[optB88-vdW//rev-vdW-DF2] N2 adsorbate on D0₂₃-type ZrAl3(110), Al termination (remark: the same calculation in rev-vdW-DF2 missed its lab check on binding energies): harmonic ΔG_ads at 200 °C, 10 Pa = 0.41 eV, harmonic ΔG_ads at 300 °C, 10 Pa = 0.66 eV, harmonic ΔG_ads at 400 °C, 10 Pa = 0.91 eV
[optB88-vdW//rev-vdW-DF2] Al(Me-amd)(CH3)2 adsorbed on Al/Ir-terminated IrAl(110), Me-amd: N,N'-dimethylacetamidinate (remark: the same calculation in rev-vdW-DF2 missed its lab check on binding energies): harmonic ΔG_ads at 200 °C, 10 Pa = -0.28 eV, harmonic ΔG_ads at 300 °C, 10 Pa = 0.06 eV
[RPBE//rev-vdW-DF2] AlH3* on Al-terminated Ni2Al3(10-11) (remark: the same calculation in rev-vdW-DF2 missed its lab check on binding energies): harmonic ΔG_ads at 200 °C, 10 Pa = -0.67 eV, harmonic ΔG_ads at 300 °C, 10 Pa = -0.42 eV, harmonic ΔG_ads at 400 °C, 10 Pa = -0.16 eV
[optB88-vdW//rev-vdW-DF2] CH2CHCCH* on Al-terminated NiAl(100) (remark: the same calculation in rev-vdW-DF2 missed its lab check on binding energies): harmonic ΔG_ads at 200 °C, 10 Pa = -2.39 eV, harmonic ΔG_ads at 300 °C, 10 Pa = -2.09 eV, harmonic ΔG_ads at 400 °C, 10 Pa = -1.78 eV